DFT results

[r2SCAN+SOC] Zr3AlTe [Cmcm]: density of electronic states g(E) within roughly 0.2 eV on either side of the Fermi level = 0.742 states/eV per atom
[r2SCAN] HfPd8 [I4/mmm], uniaxially strained by +3% along [001]: density of electronic states g(E) within roughly 0.2 eV on either side of the Fermi level = 0.908 states/eV per atom, strain-induced change in total energy = 4.001 meV/atom, tension-positive uniaxial stress = 2.680 GPa
[r2SCAN] NbMo5 [P-3m1]: density of electronic states g(E) within roughly 0.2 eV on either side of the Fermi level = 0.492 states/eV per atom
[LDA (VWN)] Zr2Mo2CN3 [Imm2], uniaxially strained by +1% along [010]: density of electronic states g(E) within roughly 0.2 eV on either side of the Fermi level = 0.446 states/eV per atom
[optB88-vdW+SOC] Y2MnNi4P3 [P-4m2]: density of electronic states g(E) within roughly 0.2 eV on either side of the Fermi level = 0.597 states/eV per atom, largest local magnetic moment (spin contribution) = 2.879 Bohr magnetons, max. abs. orbital moment on a single atom = 0.015 Bohr magnetons
[r2SCAN] YNiLi [Pmma], in the YNiCu lattice: density of electronic states g(E) within roughly 0.2 eV on either side of the Fermi level = 0.641 states/eV per atom
[r2SCAN] La2AuCdSi2 [P-6m2]: density of electronic states g(E) within roughly 0.2 eV on either side of the Fermi level = 0.736 states/eV per atom
[HSE06] BiInAs2 [R3m]: density of electronic states g(E) within roughly 0.2 eV on either side of the Fermi level = 0.403 states/eV per atom, mean Fermi speed = 6.549 10⁵ m/s